According to r2SCAN meta-GGA, BeB2N2 [R-3m] has a formation energy from the elements of -0.62 eV per atom.

At the r²SCAN+rVV10 level, ordered AlTe0.5S2.5 [P1] shows a formation energy from the elements of -0.74 eV per atom.